DFT results

HSE06 gives a Ti-on-Si substitution neighboring N at an interstitial site in 4H-carborundum (4H polytype, charge 0, spin 1/2, on the quasi-cubic site of Si, about Cs symmetry, nucleus: Si with 4 C at 1.85 to 1.90 Å, 4.14 Å from the atom with the most spin, mean of 2 alike) a site spin magnetisation (Voronoi-cell integration) of 0.007 electrons, a PAW-sphere s spin population of the atom of 0.001 electrons, an atomic p spin population ρ<sub>p</sub> (PAW sphere) of 0.004 electrons and a d contribution to the site's PAW-sphere spin magnetisation of 0.001 electrons. DD-PBE0 on HSE06 geometries predicts that an Al-on-Zr substitution neighboring a W-on-Hf substitution in ordered Hf<sub>0.5</sub>Zr<sub>0.5</sub>O<sub>2</sub> [#7] (polar orthorhombic phase, alternating Hf/Zr (001) layers, charge state 0, S = 1/2, approximately C1 symmetry) has a total aluminum spin population of 0.00 electrons, a total hafnium spin population of 0.02 electrons, a total oxygen spin population of 0.21 electrons, a total tungsten spin population of 0.74 electrons and a total zirconium spin population of 0.02 electrons. LAK with a full core hole on r2SCAN geometries gives an O atom (neighbours Ga at 1.84 Å (which has 4 O), Zn at 2.05 Å (4 O), Zn at 2.05 Å (4 O), Zn at 2.09 Å (4 O)) in amorphous Ga-Zn mixed oxide with a molar Ga-to-Zn ratio of 1:2 (pristine, quenched model 5, 1 eV broadening, energies calibrated against the measured ZnO peak) (remark: such values missed their lab check; a learned potential made the glass) an O K-edge onset energy (σ = 0.25 Mb) of 532.50 eV, an O K-edge XAS intensity-weighted average energy (IWAE, 528–548 eV) of 538.38 eV and an energy of the absorption maximum in the single-peaked O K-edge spectrum of 535.8 eV. r2SCAN predicts that substitutional Si on the As site at the Ga core of the Lomer edge dislocation in GaAs (gallium monoarsenide) [#216] (Burgers vector 1/2⟨110⟩, line along ⟨110⟩, glide plane (001), core structure: 5/7 ring, one defect per 16.0 Å of line) (remark: the crystal between the cell's cores is strongly sheared) has a Si nearest-neighbour distance at the dislocation core (q = -1) of 2.45 Å, a Löwdin charge on Si at the dislocation core in charge state -1 of -0.03 e, a distance of the lowest-energy site from the dislocation core centre, charge state -1 of 2.7 Å and an excess Voronoi cell volume in the defect-free core at its preferred segregation site (charge state -1) of 23.7 %. r2SCAN+rVV10 gives Pt(MeCp)Me3 adsorbed on bare In0.5Ga0.5As(110) (adsorbed without dissociation, 0.69/nm²) (remark: this method missed its lab check; partly dissociated, with a bond stretched by over 18%; the alloy is an ordered stand-in) an adsorption energy (negative if bound) of -1.04 eV. r2SCAN with HSE06 band edges gives F on O's site in rhombohedral LaAlO3 [R-3c] (remark: a further charge may be stable; this method missed its lab check) a maximum stable charge state of 1 e and a lower limit of the stable charge states of 0.00 e. r2SCAN on r2SCAN+rVV10 geometries predicts that a Si atom (in C4H13N2Si; bonded to H and 2 N, and to O of the surface) of the adsorbed product of the step O-H* + SiH(NMe2)3 → O-SiH(NMe2)2* + HNMe2 on hydroxylated monoclinic ZrO<sub>2</sub> (-111) facet with 4.5 μ-OH groups per nm² (adsorbed at a surface density of 0.75 × 10¹⁴ per cm²) (remark: the product may have lower forms) has a net Bader charge of the silicon atom in the ground state of 3.00 e, an atoms-in-molecules (AIM) charge on Si with the core vacancy present and its charge counted of 2.80 e and a number of electrons gained by the adsorbate on core-hole formation from Bader analysis, which overestimates the charge transfer of 0.29. HSE06 ΔSCF on r2SCAN+rVV10 geometries gives a C atom (in C8H19MoN2S; bonded to 3 H and C; one of 6 alike) of the adsorbed product of the step O-Mo(NtBu)2(NMe2)* + H2S → O-Mo(NtBu)2(SH)* + HNMe2 (earlier: Mo(NtBu)2(NMe2)2 binds at O-H and loses NMe2 as HNMe2) on α-cristobalite SiO<sub>2</sub> (101) with silanol number α<sub>OH</sub> = 4.9 nm⁻² (single silanols) (adsorbed at a surface density of 0.61 × 10¹⁴ per cm²) (remark: its lab check passed, but had no case like this; the product may have lower forms) an E<sub>B</sub>(C 1s) (adsorbate-free surface E<sub>vac</sub> = 0, calibrated to one experimental line) of 290.08 eV. TASK gives interstitial O near the interface of SiO2 on the polar faces of 4H-SiC (7.2 Å into the 4H-SiC from interface 1, the Si face, (0001), of 4H-SiC against SiO2, bonded to 1 C + 2 Si at charge +2, bonded to 4 Si at charge -2) (remark: one site in one model; one charge is only metastable; the same calculation in HSE06 missed its lab check) a defect level (0/-1) above E<sub>V</sub> of 4H-SiC of 3.74 eV. r2SCAN+rVV10 gives a surface In atom (bonded to 4 O and F, and to Cl of the adsorbate; 1.2 Å below the adsorbate-free surface's top heavy atom) beside reacted SiMe3Cl (split into C3H9FSi (with F from the slab, with no bond to the surface) and Cl (on In)) on surface-fluorinated bixbyite In<sub>2</sub>O<sub>3</sub>(111) (3.4 F_br/nm²) (adsorbed at a surface density of 0.56 × 10¹⁴ per cm²) (remark: other products may be lower) a min. In-O bond distance of 2.09 Å, a length of the longest indium–oxygen bond of 2.24 Å, a bond distance R(In–F) of 2.29 Å and an In–Cl(ads) bond length of 2.62 Å. LAK on r2SCAN geometries predicts that an O atom (bonded to 4 Zn; 3.30 Å from the defect) at an O vacancy (charge +2; the missing O was bonded to 2 In and 2 Zn; nearest metals Zn at 2.3 Å, Zn at 2.4 Å, In at 2.5 Å, In at 2.6 Å and Zn at 2.9 Å) in amorphous In-Zn oxide (In:Zn = 1:3) (remark: such values missed their lab check; a learned potential made the glass) has a NQCC C_Q for ¹⁷O of 2.29 MHz. DD-PBE0 on HSE06 geometries predicts that Mn on Si's site in Si2N2O [Cmc21] (charge -2, spin 5/2, about C1 symmetry, nucleus: Mn with 1 O at 1.92 Å and 3 N at 1.99 to 2.02 Å, part of the defect and with the most spin) (remark: transition-metal guests' couplings missed their lab check; the orbital term is left out, and may be large) has a ⁵⁵Mn isotropic hyperfine coupling constant of -126 MHz and a ⁵⁵Mn anisotropic hyperfine coupling b (A∥ = a + 2b) of 1.26 MHz. harmonic transition-state theory on r2SCAN+rVV10//rev-vdW-DF2 predicts that the reaction Ir(EtCp)(chd)* + O* → Ir(cyclo[CH2CHCHCHCHCH])(EtCp)* + OH* on Ir(100) (chd: 1,3-cyclohexadiene) (remark: the same calculation in rev-vdW-DF2 missed its lab check on barriers; an adsorbed state has a lower form, perhaps behind a barrier; a lower path, on which other bonds change too, may exist) has a log₁₀(k<sub>1</sub>/s⁻¹), forward step, per site with θ = 1 for each adsorbed reactant, T = 200 °C of -0.1, a log₁₀(k<sub>1</sub>/s⁻¹), forward step, per site with θ = 1 for each adsorbed reactant, T = 300 °C of 2.0 and a log₁₀(k<sub>1</sub>/s⁻¹), forward step, per site with θ = 1 for each adsorbed reactant, T = 400 °C of 3.6. r2SCAN ΔSCF on r2SCAN+rVV10 geometries predicts that an N atom (bonded to 2 C and Si, and to Hf of the surface) of intact adsorbed SiH3(NMe2) on a-HfO<sub>2</sub> with OH coverage of 6.7 nm⁻² (adsorbed at a surface density of 0.84 × 10¹⁴ per cm²) (remark: its lab check passed, but had no case like this; one small patch, and a learned potential made the glass) has an E<sub>B</sub>(N 1s) (adsorbate-free surface E<sub>vac</sub> = 0, calibrated to one experimental line) of 403.88 eV. PBEsol gives Ag segregant at the coincidence interface between Mo(110) and β-Si<sub>3</sub>N<sub>4</sub>(0001) (one solute per 1.05 nm² of interface, lattice-matched at 15:2 surface cells with a 19.5° twist, mismatch strain of 3.6% and 1.5% taken up by Si<sub>3</sub>N<sub>4</sub>) (remark: the same calculation in r2SCAN missed its lab check; an idealized interface, with no sites tried inside the Si3N4; the fracture surfaces are metastable) a ΔW<sub>sep</sub> per solute atom (Rice-Wang), solute on the Mo fracture surface, negative for embrittlement of -0.60 eV. RPBE predicts that Br at an interstitial site in Ni (nickel) [#225] (ferromagnetic, lowest-energy site, Br coordinated by 6 Ni, host Ni relaxed off the lattice sites) (remark: rough, from a coarse k-mesh) has a relaxation volume of 28.2 Å³. r2SCAN gives chlorine at the Σ5 (310)[001] symmetric tilt grain boundary in bcc tungsten (on the most open W site of the GB, 1 solute/0.79 nm²) (remark: this method missed its lab check) an impurity segregation energy with respect to the substitutional position in bulk W (negative = attractive) of -1.82 eV. LAK on r2SCAN geometries predicts that an O atom (bonded to 2 Ga and 1 Zn; 2.95 Å from the defect) at an O vacancy holding two H (charge 0; as two H on metals; the missing O was bonded to 1 Ga and 2 Zn; nearest metals Ga at 1.8 Å, Zn at 2.0 Å, Zn at 2.1 Å, Zn at 2.8 Å and Zn at 3.7 Å) in amorphous Ga-Zn mixed oxide with a molar Ga-to-Zn ratio of 1:1 (remark: such values missed their lab check; a learned potential made the glass; the sign means little, as η is near 1) has a NQCC C_Q for ¹⁷O of 4.81 MHz. r2SCAN gives the recoil ejection of Pt from the surface of Pt(100) without adsorbates (Pt at the very top of the surface launched straight out along the normal, 8×Pt-Pt bonds, A = 1.23 nm², T = 0 K) (remark: this method missed its lab check on differences between elements' cohesive energies) an energy required to fully detach neutral Pt without re-optimisation of any atomic positions of 6.57 eV. rev-vdW-DF2 gives SiH<sub>3</sub> adsorbed on Si-terminated PtSi(011) (axes b < a < c) precovered with 5.7 F per nm² (cell cross-section 1.58 nm^2) (remark: the surface itself rearranges; an adsorbed state may be short-lived; the layer has a lower arrangement that the search missed) a shortest Si–Pt bond length between adsorbate and surface of 2.48 Å and a Si–H bond distance in the adsorbate of 1.49 Å. PBEsol ΔSCF on r2SCAN+rVV10 geometries gives a Cl atom (in AlCl2; bonded to Al; one of 2 alike) of the adsorbed product of the step O-H* + AlCl3 → O-AlCl2* + HCl on (2×1)-reconstructed Ge(100) surface with one Ge–OH and one Ge–H per dimer, all Ge–OH on the same side of the row (adsorbed at a surface density of 0.78 × 10¹⁴ per cm²) (remark: its lab check passed, but had no case like this; the product may have lower forms) an E<sub>B</sub>(Cl 2p3/2) (adsorbate-free surface E<sub>vac</sub> = 0, calibrated to one experimental line) of 203.69 eV. B3LYP-D4/C-PCM predicts that the transition state in the aqueous cleavage of the Ge-H bond of Ge(GeH3)3-H (a cluster model of germanium) by water (helped by NH3) (3 further explicit waters, etchant at 1 mol/L, direct path with no adduct; at this point: Ge-O forms, Ge-H breaks and H transfer) has a Ge(central)–H(leaving) bond length of 2.010 Å, an imaginary frequency (absolute value) of 1217 1/cm, an incipient Ge–O bond length of 1.999 Å and a forming bond–leaving group bond angle of 176 degrees. HSEsol predicts that Ga on Zn's site next to a vacancy of Zn in wurtzite ZnO [P63mc] (in its lowest form at each charge) (remark: not checked against measurements) has a min eig(P<sub>ij</sub>), elastic dipole tensor, q = +1, E<sub>F</sub> − E<sub>VBM</sub> = 0 (positive for expansion) of 3.0 eV, a median eigenvalue of P<sub>ij</sub> for q = +1 and E<sub>F</sub> = E<sub>v</sub> (positive = lattice expansion) of 4.0 eV and a P<sub>max</sub>(q = +1, E<sub>F</sub> = E<sub>VBM</sub>), largest eigenvalue of the elastic dipole tensor (positive = expansion) of 4.1 eV. r2SCAN+rVV10 gives Ti at the coincidence interface of Ru(0001) with two sheets of graphene (one solute atom per 0.82 nm², matched at 13:16 surface cells, rotated by 13.9°, graphene strained by -1% and -1%) (remark: the same calculation in r2SCAN missed its lab check; an idealized interface, with no sites tried inside the graphene) a ΔW<sub>sep</sub> per solute atom (Rice-Wang), solute on the Ru fracture surface, negative for embrittlement of 0.47 eV and a change in work of separation per unit area (solute on the Ru fracture surface) of 0.09 J/m². optB88-vdW//rev-vdW-DF2 predicts that the reaction AlH2(dmap)* → AlH(dmap)* + H* on Al-terminated Ni2Al3(10-11) (dmap: 1-dimethylamino-2-propoxide) (remark: this method puts whole depositions too far uphill) has a reaction energy with each species adsorbed separately of 0.08 eV. r2SCAN predicts that O vacancy with 2 added H atoms near the amorphous La<sub>2</sub>O<sub>3</sub>/amorphous HfO<sub>2</sub> interface (in the amorphous HfO<sub>2</sub>, 0.5 Å away from interface 1) (remark: one site in one model; a lower structure may be missing; the passivant doesn't stay bonded at the defect; includes a wider rearrangement of the stack; its depth differs with its charge; not checked against measurements) has a dissociation energy into 2 separate interstitial H atoms 3.5 Å into amorphous HfO<sub>2</sub> (positive if bound), Fermi level at the valence band maximum of amorphous La<sub>2</sub>O<sub>3</sub> of 1.02 eV. r2SCAN gives an O atom (bonded to 4 Zn; 3.41 Å from the defect) at interstitial H (charge -1; as H on metal; nearest metals Zn at 1.6 Å, Zn at 1.9 Å, In at 2.2 Å, Zn at 3.0 Å and In at 3.4 Å) in amorphous In-Zn mixed oxide with a molar In-to-Zn ratio of 1:2 (remark: not checked against measurements; a learned potential made the glass; usually not the lowest form at this charge; without the cell's charged background, about 0.2 eV higher per unit of positive charge; with the core hole its sign may differ) an initial-state O 1s core-level binding energy shift relative to the O average in the defect-free film of 0.12 eV and an O 1s BE shift (initial state only, same atom, defective minus pristine) of 0.11 eV. optB88-vdW//rev-vdW-DF2 gives the reaction Mo((CH3)3CN)2(N(CH3)2)2* → Mo((CH3)3CN)2(CH3NCH2)(N(CH3)2)* + H* on Mo(321) precovered with 7.8 H per nm² (1.67 nm² cell) (remark: the same calculation in rev-vdW-DF2 missed its lab check on clean surfaces' barriers) an activation energy from the adsorbed reactant of 0.86 eV and a transition-state energy referenced to the vapor-phase reactant of -3.21 eV. TASK on r2SCAN+rVV10 geometries predicts that the short-circuited Pt/o-Hf<sub>0.5</sub>Zr<sub>0.5</sub>O<sub>2</sub>/Pt heterostructure (polar Pca2_1 phase, all layers (111)-oriented) (6 cation planes thick, ordered alloy, fcc Pt strained to fit the film, abrupt single-domain model, polarization counted from cubic fluorite, with W in place of all the outermost cations and 1 O added for each outermost cation at its top interface, polarized away from the top interface) (remark: not checked against measurements; an electrode reconstructed; sensitive to spin; the film became distorted at an interface; an electrode reconstructed in the reference capacitor) has a top-interface n-type SBH change from its stoichiometric value of -0.22 eV. PBEsol predicts that diffusion of the pair of substitutional Al and a vacancy on Ta sites along the (10-11) twin boundary in WC-type TaN (remark: not checked against measurements; not relaxed in its magnetic state) has a migration barrier along the easiest direction, referenced to bulk of -0.63 eV and a migration barrier in the easiest direction minus the bulk's, plus the segregation energy of -2.37 eV. r2SCAN-D4/SMD//B3LYP-D4 with no outer waters predicts that the aqueous [SnCl<sub>2</sub>(OH)<sub>2</sub>(H<sub>2</sub>O)<sub>2</sub>]/[SnCl<sub>2</sub>(H<sub>2</sub>O)] couple, [SnCl<sub>2</sub>(OH)<sub>2</sub>(H<sub>2</sub>O)<sub>2</sub>] + 2 H⁺ + 2 e⁻ ⇌ [SnCl<sub>2</sub>(H<sub>2</sub>O)] + 3 H<sub>2</sub>O (remark: the same calculation in ωB97M-V/SMD missed its lab check; the method's mean absolute error on like measurements is 0.26 V) has an E° vs SHE of 0.36 V. ωB97M-V//ωB97X-D3(BJ) predicts that the gas-phase formation of SnH<sub>4</sub> and AlH<sub>2</sub>Cl from SnH<sub>3</sub>Cl and AlH<sub>3</sub> via ligand exchange (remark: not checked against measurements) has an enthalpy of the singlet transition state relative to the separated reactants at 298 K of -40.0 kJ/mol.